{"formula": "ReTiS3Se", "sg": "No. 156", "xc": "PBE+D3(BJ)", "formation energy per atom [eV atom⁻¹]": -0.76}
{"formula": "potassium dichloroargentate(I)", "sg": "No. 164", "case": "at the lattice parameters of RbAgCl2", "xc": "GGA-PBEsol", "electron band mass [m_0]": 0.37}